DFT results

Within HSE06 on r2SCAN geometries, an O atom (neighbours Ga at 1.83 Å (which has 4 O), Ga at 1.92 Å (3 O), In at 2.18 Å (6 O); 3.03 Å from the defect) at an O vacancy holding one H (charge -1; as H on metal; the missing O was bonded to 2 Ga and 1 Zn; nearest metals Ga at 1.6 Å, Zn at 1.6 Å, Ga at 1.9 Å, Zn at 3.6 Å and Ga at 3.8 Å) in amorphous InGaZnO4 (remark: such values missed their lab check; a learned potential made the glass; metals trap two of the electrons, and in HSE06 such forms are almost never as stable as charge +1; includes a lasting rearrangement of the glass) is found to have a quadrupole coupling C_Q of ¹⁷O of 6.53 MHz and a field-gradient asymmetry η of 0.16.